Mo (110), bare, reaction MoO2(acac)2 → C10H13MoO6* + H* (by C-H scission; MoO2(acac)2 = bis(acetylacetonato)dioxomolybdenum) at a full inhibitor layer of butanethiol (bound by BuSH → C4H9S* + ½ H2; 5.9 per nm²), less one molecule per cell,, 1.54 nm² supercell | r2SCAN+rVV10 (remark: an unconfirmed saddle) | transition-state Bader charge of the reacting Mo atom: 0.20 e | transition-state Bader charge of the reacting C atom: -0.15 e | transition-state Bader charge of the reacting H atom: -0.20 e